Calculated properties

ordered KTe$_{0.5}$S$_{1.5}$ (space group Cc)
functional: mBEEF
remark: doubtful: it includes the strain energy of another functional's geometry
formation energy: -0.89 eV/atom

Pb$_{2}$SrBaSb$_{2}$O (space group Imm2)
functional: HSE06
remark: doubtful: the cell and its end members may not have kept one structure
energy of mixing from BaSr3Sb2O and BaPb3Sb2O in the I4mm structure: -35.06 meV/atom

Co$_{2}$CaSi$_{2}$N (space group I4/mmm)
functional: r2SCAN
volume: 13.5 Å³/atom

Mg4PdSn (space group I422)
functional: HSE06
density of states within about 0.2 eV of the Fermi level: 0.361 states/eV per atom

AcLaTl2S4 (space group P2/m)
functional: PBEsol
volume: 29.0 Å³/atom

Ta3Mo5 (space group Im-3m)
functional: PET-OMat-S (machine-learned potential)
remark: without LO-TO splitting
highest zone-center phonon: 238 cm-1

IrHfLiSi (space group F-43m)
functional: PBEsol
formation energy: -0.81 eV/atom

AlCoFeV (space group F-43m)
functional: PBEsol
formation energy: -0.42 eV/atom

Cs2Ac2SeS3 (space group Pm), +0.8% uniaxial strain along [100]
functional: r2SCAN
lowest optical phonon at the zone centre (negative if imaginary): 40.67 cm⁻¹
mean electronic relative permittivity: 4.194
long-wavelength refractive index (mean over directions): 2.048

Ca2HfTaN4 (space group P2/m)
functional: MACE-MPA-0 (machine-learned potential)
formation energy: -1.49 eV/atom

Al$_{3}$Co$_{2}$Cu (space group P4/mmm)
functional: MS2
density of states within about 0.2 eV of the Fermi level: 0.356 states/eV per atom

MoCs$_{2}$Cl$_{4}$Br$_{2}$ (space group I4/mmm)
functional: HISS
calculated band gap: 2.28 eV

BaPt3Ga2 (space group P6/mmm)
functional: OFR2
calculated band gap: 0.00 eV

NbTa$_{3}$As$_{4}$O$_{4}$ (space group P1)
functional: HSE03
calculated band gap: 0.00 eV

KZnSb (space group P4/nmm)
functional: PET-OMAD-S (machine-learned potential)
bulk modulus: 24 GPa

AgSbO$_{2}$ (space group C2/c)
functional: r2SCAN
formation energy: -0.93 eV/atom